Calculated properties

α-quartz SiO2(0001) with 9.7 geminal silanols per nm², Cl atom (bonded to Mo; one of 4 alike) of intact adsorbed MoOCl4, coverage 0.70 per nm²; r²SCAN ΔSCF on r²SCAN+rVV10 geometries (remark: not checked against measurements); Cl 2p3/2 core-electron binding energy shift (ΔCEBE) relative to Cl bound to Mo in an isolated MoOCl4 molecule -0.87 eV; Cl 2p3/2 initial-state shift vs. Mo-bound Cl in MoOCl4(g) -0.15 eV; screening term in ΔEB(Cl 2p3/2) relative to Mo-bound Cl in MoOCl4(g) -0.72 eV